crystal & symmetry & case & method & remark & result \\
\hline
the gas-phase ion-pair formation e⁻ + TeEtCl → TeCl⁻ + C2H5⁺ + e⁻ & - & - & CCSD(T)//ωB97X-D3(BJ) & not checked against measurements & thermochemical threshold energy at 0 K 7.95 eV \\
amorphous InGaZnO$_4$ generated with a cooling rate of 3 K/ps & - & Ga atom (with a share of the trapped electrons; neighbours O at 1.85, 2.04 and 2.09 Å; nearest metal Zn at 2.61 Å; 1.56 Å from the defect) at an O vacancy holding one H (charge -1; as H on metal; the missing O was bonded to 2 Ga and 1 Zn; nearest metals Ga at 1.6 Å, Zn at 1.7 Å, Ga at 2.1 Å, Ga at 3.1 Å and Zn at 3.5 Å) & r2SCAN & such values missed their lab check; a learned potential made the glass; it may ionize in a larger cell; metals trap two of the electrons, and in HSE06 such forms are almost never as stable as charge +1 & quadrupole coupling C_Q of ⁷¹Ga -29.5 MHz; field-gradient asymmetry η 0.81 \\
monoclinic hafnium(IV) oxide & - & defect pair of interstitial H and Sn on the Hf site, charge -1, C1 symmetry, local vibrational mode: the 2nd highest of 3 & r2SCAN & - & harmonic wavenumber 1366 cm-1; harmonic wavenumber (D in place of the defect's H) 985 cm-1 \\
MgO (magnesium monoxide) & Fm$\bar{3}$m & recoil event initiated on the oxygen sublattice, primary knock-on atom with 6 bonds to magnesium, 0 K simulation cell of 184 atoms, launched roughly 3° off [211] and 33° from head-on toward a bonded neighbor, launch line passing 1.1 Å from the magnesium atom 1.8 Å ahead & r²SCAN molecular dynamics & - & greatest kinetic energy of any other atom (after a recoil of 11.9 eV) 2.2 eV; greatest kinetic energy of any other atom (after a recoil of 17.2 eV) 3.1 eV; greatest kinetic energy of any other atom (after a recoil of 20.6 eV) 3.5 eV; greatest kinetic energy of any other atom (after a recoil of 24.8 eV) 4.0 eV; greatest kinetic energy of any other atom (after a recoil of 29.7 eV) 5.1 eV; greatest kinetic energy of any other atom (after a recoil of 35.7 eV) 10.8 eV \\
*NHN → *NH + *N over Mo(321) & - & - & harmonic transition-state theory on r²SCAN+rVV10//rev-vdW-DF2 & the same calculation in rev-vdW-DF2 missed its lab check on barriers & log10 of the forward rate constant in s⁻¹ (200 °C) 12.8; log10 of the forward rate constant in s⁻¹ (300 °C) 12.9; log10 of the forward rate constant in s⁻¹ (400 °C) 12.9; log10 of the backward rate constant in s⁻¹ (300 °C, per site at unit coverages) -8.7 \\
wurtzite Al$_{0.67}$Sc$_{0.33}$N containing 8.33 at.% gallium relative to total cations & - & (0001) film, 0% epitaxial strain, one Al$_{28}$Sc$_{16}$Ga$_4$N$_{48}$ SQS supercell & PBEsol & not checked against measurements & lattice constant a 3.271 Å; lattice constant c 5.006 Å \\
gaseous GeCl3(NCO)⁺ & - & doublet, cation of: trichloro(isocyanato)germane & ωB97X-D3(BJ) & - & shortest Ge-Cl distance (center to ligand) 2.060 Å; longest Ge-Cl distance (center to ligand) 2.081 Å; Ge-N distance 1.987 Å; smallest Cl-Ge-Cl angle 116 degrees; largest Cl-Ge-Cl angle 117 degrees; smallest Cl-Ge-N angle 94 degrees \\
amorphous In-Ga-Zn oxide (In:Ga:Zn = 4:1:1) & - & O atom (neighbours In at 2.10 Å (which has 5 O), In at 2.12 Å (5 O), In at 2.12 Å (5 O), In at 2.52 Å (6 O); 2.74 Å from the defect) at an O vacancy (charge +2; the missing O was bonded to 3 In and 1 Zn; nearest metals In at 2.3 Å, In at 2.4 Å, In at 2.4 Å, Zn at 2.7 Å and Ga at 3.6 Å) & r²SCAN with half a core hole & such values missed their lab check; a learned potential made the glass; includes a lasting rearrangement of the glass & shift of the onset of the O K-edge absorption (relative to the same atom without the defect) -0.36 eV; shift of the centroid of the O K-edge absorption (relative to the same atom without the defect) -0.05 eV \\
free pair of neutral silicon and palladium atoms & - & zero of energy at infinitely separated atoms, lowest electronic state obtained & scalar-relativistic r²SCAN & not checked against measurements & interaction energy (0.2 Å apart) 11493.7 eV; interaction energy (0.25 Å apart) 7049.5 eV; interaction energy (0.3 Å apart) 4647.5 eV; interaction energy (0.35 Å apart) 3239.6 eV; interaction energy (0.4 Å apart) 2296.1 eV; interaction energy (0.45 Å apart) 1642.2 eV \\
Si$_3$Ge (P-4m2) doped with 1.9×10²⁰ cm⁻³ phosphorus (1.56% of the Ge sites) & - & ordered alloy phase, periodic dopants in the neutral charge state, undoped r2SCAN lattice vectors, spin-orbit effects omitted & r2SCAN & not checked against measurements & band velocity relative to the undoped band's (corrected for the array's band folding, at the Fermi surface) 0.99; spectral weight kept by the unfolded band (at the Fermi surface) 97 %; share of the band on P (at the Fermi surface) 1.7 %; share of the band on the replaced atom before doping (at the Fermi surface) 0.6 % \\
pseudomorphic Ta on clean TaC(100) & - & 2 atomic layers & r²SCAN+rVV10 & - & work function 4.40 eV; shortest distance from the first layer to substrate C 2.15 Å; Bader charge per atom of the first layer 0.42 e; magnitude of the top layer's Hirshfeld spin moment per atom 0.00 μB; top layer's d-band centre relative to the Fermi level 0.92 eV \\
luzonite-type Ga$_{0.75}$Al$_{0.25}$As & - & Zn on the Al site, chemically ordered alloy & HSE06 & not checked against measurements & highest stable charge 0.00 e; lowest stable charge -1 e \\
pseudomorphic Ti on clean TaC(100) & - & - & PBEsol & the same calculation in r2SCAN+rVV10 missed its lab check on wetting & energy per atom to add monolayer 1 from the unstrained bulk metal (negative if it wets) -0.03 eV; energy per atom to add monolayer 2 from the unstrained bulk metal -0.22 eV; energy per atom to add monolayer 3 from the unstrained bulk metal 0.12 eV; change in surface energy from the first monolayer, against the bulk metal -0.05 J/m²; binding energy per atom of the first monolayer against free atoms (positive if bound) 5.85 eV \\
(101)-oriented α-cristobalite SiO$_2$ with a single-silanol surface concentration of 4.9 × 10¹⁴ cm⁻² & - & O atom (in a molecule with no bond to the surface; bonded to C and Hf; accepting an H bond from O) of intact adsorbed Hf(MeCp)2Me(OMe), areal coverage of 0.61 per square nanometer & PBEsol ΔSCF on r²SCAN+rVV10 geometries & its lab check passed, but had no case like this & core-level O 1s binding energy (from the vacuum level of the adsorbate-free surface, calibrated to one measured line) 536.97 eV; core-level O 1s binding-energy shift (relative to the substrate's own line) -0.97 eV \\
otherwise H-covered Ge(110) & - & reaction B2H6(g) → BH3* + BH3(g) (dissociative adsorption) at two bonded surface atoms (bare Ge and bare Ge), 1.36 nm² cell & HSE06-D3(BJ)//r²SCAN+rVV10 & r2SCAN+rVV10 missed its lab check on barriers; the products lie above the transition state; the saddle covers only part of the step & activation barrier (from the adsorbed state) 0.51 eV; transition-state energy (relative to the separated reactants) 0.13 eV; overall barrier (largest rise from any state to a later one, desorption included) 1.43 eV \\
SnO$_2$:Ta (P42/mnm, 6.25% of the Sn sublattice, [Ta] = 1.7×10²¹ cm⁻³) & - & periodically doped with neutral impurities, r2SCAN cell parameters from before doping, excluding SOC & r2SCAN & not checked against measurements & shift of the valence band edge on doping (aligned at the host's cores) -0.061 eV; spectral weight kept by the valence band edge 99 %; share of the valence band edge on Ta 0.0 %; shift of the conduction band edge on doping (aligned at the host's cores) 0.116 eV; spectral weight kept by the conduction band edge 95 %; share of the conduction band edge on Ta 1.9 % \\